First-principles data

fluorinated anatase TiO2 (101) slab with 10.3 F atoms per square nanometre, ligand transfer F* + SiCl2(CH3)2 → Cl* + SiFCl(CH3)2, which hands Cl to a top Ti atom (originally bonded to 4 O and 2 F), 1.16 nm² cell | r2SCAN+rVV10 | interatomic Cl-Ti distance in the activated complex (bond made by the reaction): 2.52 Å | interatomic Si-F distance in the activated complex (bond made by the reaction): 1.95 Å | r(Si-Cl) at the TS, bond broken: 2.36 Å | r(F-Ti) at the TS, bond broken: 1.95 Å | lower bound on the magnitude of the transition-state imaginary frequency: 130 1/cm